First-principles data

Crystal, Space group, Theory, Average DOS within approximately ±0.4 eV of the Fermi level [states/eV per atom]
Pt4S3Se4Te, P3m1, PBE+D3(BJ), 0.557